- Cd<sub>2</sub>B<sub>9</sub>N<sub>9</sub> (space group P-1): DFT-r2SCAN calculated band gap E<sub>g</sub> 0.00 eV
- P<sub>2</sub>O<sub>3</sub> (space group P2<sub>1</sub>/c): DFT-HSE06 calculated band gap E<sub>g</sub> 4.41 eV
- DyInI<sub>3</sub>Br (space group P2<sub>1</sub>/c): DFT-HSE06 (remark: 4f levels left out) calculated band gap E<sub>g</sub> 3.38 eV
- LiAl<sub>2</sub>NbN<sub>4</sub> (space group P2<sub>1</sub>): DFT-HSE06 calculated band gap E<sub>g</sub> 3.18 eV